Calculated properties

According to ωB97X-D3(BJ), the transition state of the gas-phase ligand exchange Ir(hfac)(CO)2 + Si2H6 → IrH(CO)2 + CF3C(O)CHC(CF3)OSiH2SiH3 (singlet path, step 1 of 2; hfac: hexafluoroacetylacetonate) has a scissile Ir–O bond distance of 2.06 Å, a Mayer bond index of the Ir-O bond that the reaction cleaves of 0.44, a scissile Si–H bond distance of 1.86 Å, a Mayer bond index of the Si-H bond that the reaction cleaves of 0.32, an Ir–H distance (bond formed in the reaction) of 1.61 Å and an Ir–H Mayer BO (bond made in the reaction) of 0.64. According to PBEsol on r²SCAN geometries, dissolved Cd in Ti2N (space group P42/mnm) (rich limits set by the pure elements or spontaneous vacancies, ignoring other compounds) (remark: not checked against measurements) has an equilibrium activation energy for diffusion by the interstitial mechanism, relative to its most stable site (Ti-rich limit) of 2.30 eV and an equilibrium activation energy for diffusion by the interstitial mechanism, relative to its most stable site (N-rich limit) of 4.51 eV. At the DD-r²SCAN level, a Zr-for-Si substitution neighboring a N-for-O substitution (ZrSi–NO) in alpha-quartz SiO2 (space group No. 154) (minimum-energy configuration at every charge state) (remark: the pair may not be bound; the supercell may bias an open shell's anisotropy; not checked against measurements) shows a biaxial strain coefficient of the formation energy, (001) plane, tensile strain positive, charge state q = 0 of -108 meV/%, a strain sensitivity of the defect formation energy under [100] uniaxial tensile stress, signed minimum over orientations (q = 0) of -87 meV/% and a dE_f/dε for uniaxial stress ∥ [100] (ε > 0 in tension, q = 0, max. over orientations) of 27 meV/%. According to transition-state theory with Eckart tunneling on r²SCAN-D4//ωB97X-D3(BJ), the abstraction Ta(CH3O)5(g) + O(g) → Ta(CH3O)4(HCHO)(g) + OH(g) (remark: not checked against measurements; overstated, as the saddle lies below the reactants) has a log₁₀ of the rate coefficient in cm³ molecule⁻¹ s⁻¹ at 100 °C in the high-pressure limit of -9.2, a log₁₀ of the rate coefficient in cm³ molecule⁻¹ s⁻¹ at 200 °C in the high-pressure limit of -9.2, a log₁₀ of the rate coefficient in cm³ molecule⁻¹ s⁻¹ at 300 °C in the high-pressure limit of -9.2 and a log₁₀ of the rate coefficient in cm³ molecule⁻¹ s⁻¹ at 400 °C in the high-pressure limit of -9.1. According to ωB97M-V/SMD//B3LYP-D4, the aqueous cleavage of the Sn-O bond of Sn(CH3)2(OH)-OSn(OH)2CH3 (a cluster model of a tin-oxo resist) by OH⁻ (3 further explicit waters, etchant at 1 mol/L, hydrolysis) (remark: this method missed its lab check; includes the metal's uptake of water; the metal may hold too few waters; forms with a further bridge, which can be much lower, were left out) has a Gibbs free energy of the reactant complex relative to the separated reactants at 25 °C of -33.2 kJ/mol and a ΔG(separated reactants → product complex) at 25 °C of -23.7 kJ/mol. According to DFT-r2SCAN, a freestanding 0.42-nm-thick (110)-oriented thin film of cubic AuAl2 (space group No. 225) (2 atomic layers thick, [1-10] transport direction, T = 300 K) (remark: not checked against measurements) has a G_ball/W of 3.36 G₀/nm, a ballistic Landauer conductance per cross-sectional area G/A of 0.613 ×10¹⁵ S/m², a ratio of ballistic conductance per cross-sectional area to that of the bulk of 0.861 and a CRTA conductivity divided by the bulk value at identical τ of 0.708. At the DFT-HSE06 level, a Pd-for-Si substitution (PdSi) in zinc-blende SiGe (an ordered alloy, charge -1, spin 1/2, about C1 symmetry, nucleus: Pd with 4 Ge at 2.39 to 2.42 Å, part of the defect and with the most spin) (remark: not the lowest state that a search found; the ground state is unsure; sensitive to the k-mesh) shows a ∫(ρ↑ − ρ↓) dV over the atom's Voronoi cell of 0.235 electrons, a PAW-sphere p spin population of the atom of 0.028 electrons and a N_d↑ − N_d↓ in the atom's PAW sphere of 0.111 electrons. According to TASK, a Ga vacancy near the Al2SiO5/GaN(0001) interface (depth 1.5 Å in GaN, interface 2 = N-polar (000-1) GaN meeting Al2SiO5, 4 N nearest neighbours) (remark: one site in one model; not converged with the cell's size; the same calculation in HSE06 missed its lab check) has a defect transition level (-2/-3) above E_V of GaN of 2.48 eV. According to PBEsol on r²SCAN geometries, an extra Mo atom in borophosphosilicate glass at a 3:2:14 ratio of B to P to Si (charge q = 0, average of all cells) (remark: not checked against measurements; the glass is a bond-switching model; a lower path may be missing; an electronic state is unsure) has an energy barrier to migrate 10 Å from the most stable site of 4.15 eV. According to r²SCAN molecular dynamics, one impact of a neutral 25 eV Ar atom on hydroxylated monoclinic HfO2(-111), with 2.3 terminal OH and 2.3 bridging OH per nm², after adding 3.1 HF per nm² (incident along the normal, on a line that passes 0.31 Å from Hf 2.1 Å below the top and 1.68 Å from O 1.6 Å below the top, slab at 0 K, depths below the host's highest atom, negative above it) (remark: one trajectory, not a mean) has a kinetic energy of the substrate at t = 125.1 fs of 4.90 eV and a kinetic energy of the substrate at t = 287.1 fs of 5.18 eV. According to ωB97M-V//ωB97X-D3(BJ), the product-side complex of the gas-phase silylation Sn(N(CH3)2)4 + SiH4 = Sn(N(CH3)2)3(SiH3) + HN(CH3)2 (2S+1 = 1) (remark: not checked against measurements) has a H_rel (298 K, separated reactants as zero) of -52.4 kJ/mol. According to DFT-r2SCAN, an O atom (bonded to 3 Ga; to 3 Ga and 1 Zn without the defect; 2.89 Å from the defect) at an O vacancy (charge 0; the missing O was bonded to 2 Ga and 1 Zn; nearest metals Zn at 1.5 Å, Ga at 1.6 Å, Ga at 2.5 Å, Zn at 3.0 Å and Ga at 3.3 Å) in amorphous ternary oxide containing gallium and zinc in a mole ratio of 1 to 1 (remark: such values missed their lab check; a learned potential made the glass; the sign means little, as η is near 1) has a ¹⁷O C_Q of 4.17 MHz and a quadrupolar asymmetry of 0.91. According to PW6B95-D3(BJ)//ωB97X-D3(BJ), the gas-phase protolysis SiH(N(CH3)2)3 + PH3 → CH3N(CH3)Si(N(CH3)2)(PH2)N(CH3)CH3 + H2 has a Δ_rH(298 K) of -11.8 kJ/mol. At the ωB97X-D3(BJ) level, the pre-reaction complex of the gas-phase protolysis Al(CH3)2Cl + PH3 → Al(CH3)2(PH2) + HCl (2S+1 = 1) shows a scissile Al–Cl bond distance of 2.16 Å, a Mayer bond index of the Al-Cl bond that the reaction cleaves of 1.02, a scissile H–P bond distance of 1.41 Å, a Mayer bond index of the H-P bond that the reaction cleaves of 0.96, an Al–P distance (bond formed in the reaction) of 2.52 Å and an Al–P Mayer BO (bond made in the reaction) of 0.45. According to PBEsol at r²SCAN's lattice, a Si-for-In substitution neighboring a Ge-for-In substitution (SiIn–GeIn) in bixbyite In2O3 (q = +2, point group C1) has an interatomic distance d_Si–O from the defect Si, averaged over 4 adjacent O atoms of 1.709 Å. According to PBEsol on r²SCAN geometries, an extra Au atom in amorphous Ti38B25N37 (relaxed from the largest voids, mean over sites) (remark: the same calculation in r2SCAN missed its lab check; a learned potential made the glass; single hops understate the barrier to diffusion) has a smallest single-jump activation barrier of 1.30 eV and a solution energy at the saddle point of the lowest-barrier hop, relative to bulk Au of 2.93 eV.